First-principles data

With r²SCAN+rVV10, we obtain for a capacitor stack at 0 V (film: wurtzite Al₀.₇₅Y₀.₂₅N (0001), both electrodes: Co (0001)) (8 cation planes thick, ordered alloy with zigzag chains of the rarer cation, hcp Co strained to fit the film, abrupt single-domain model, planes counted from the interface that the polarization points away from) (remark: not checked against measurements) a polar cation–anion offset (out of plane, cation plane no. 7) of 0.58 angstrom and a polar cation–anion offset (out of plane, cation plane no. 8) of 0.61 angstrom.